Simulation summary

crystal & case & method & remark & result \\
\hline
reaction Ru(acac)2(CO)2* → Ru(acac)2(CO)* + CO* on Al-terminated RuAl(100) precovered with 2.5 CH3 per nm² & 1.61 nm² cell, acac: acetylacetonate & RPBE//rev-vdW-DF2 & - & activation barrier from the adsorbed reactant 1.08 eV \\
CH$_3$N(C)CH$_2$C(CH$_3$)O* dissociation to CH$_3$N(C)CH$_2$C(CH$_2$)O* + H* at the (111) surface of nickel & - & r2SCAN+rVV10//rev-vdW-DF2 & the same calculation in rev-vdW-DF2 missed its lab check & activation barrier from the adsorbed reactant 0.62 eV \\
reaction Mo(CH2CHCH2)Cp(CO)2* → MoCp(CO)2* + CH2CHCH2* on Mo(110) precovered with 9.1 CO per nm² & 1.75 nm² cell & rev-vdW-DF2 & this method missed its lab check on clean surfaces' barriers; the barrier may be far too high, as the path may not begin at the reactant's lowest pose & activation barrier from the adsorbed reactant 1.13 eV \\
scission of chemisorbed Ni(CO) into adsorbed Ni and adsorbed CO on Al-terminated NiAl(100) & - & rev-vdW-DF2 & this method missed its lab check; the barrier may be too low, as DFT didn't follow the whole path & activation barrier from the adsorbed reactant 1.10 eV \\
the reaction HCOOH* → HCO* + OH* on Ir(111) precovered with 1.9 (MeCp) per nm² & 1.61 nm² cell & rev-vdW-DF2 & this method missed its lab check on clean surfaces' barriers & activation barrier from the adsorbed reactant 0.31 eV; reverse activation barrier from the separately adsorbed products 0.32 eV \\
the reaction AlH3(N(CH3)3)* → AlH3* + N(CH3)3* on Al-terminated θ-CuAl2(001) precovered with 0.5 iPr-amd per nm² & 1.83 nm² cell, iPr-amd: N,N'-diisopropylacetamidinate & optB88-vdW//rev-vdW-DF2 & the same calculation in rev-vdW-DF2 missed its lab check on clean surfaces' barriers; only an estimate, as no saddle converged & activation barrier from the adsorbed reactant 0.71 eV; energy of the transition state relative to the gas-phase reactant -0.94 eV \\
the reaction Si2H6* → 2 SiH3* on Si-terminated CoSi2(111) precovered with 1.3 iPr-amd per nm² & 1.49 nm² cell, iPr-amd: N,N'-diisopropylacetamidinate & rev-vdW-DF2 & this method missed its lab check on clean surfaces' barriers & activation barrier from the adsorbed reactant 1.04 eV; reverse activation barrier from the separately adsorbed products 2.26 eV; energy of the transition state relative to the gas-phase reactant 0.71 eV \\
step CH$_3$CH(CH$_3$)OH* → CH$_3$CH(CH$_2$)OH* + H* on hfac-precovered Rh(111) (1.3 hfac/nm²) & 1.57 nm² cell, hfac: hexafluoroacetylacetonate & rev-vdW-DF2 & this method missed its lab check on clean surfaces' barriers & activation barrier from the adsorbed reactant 0.58 eV \\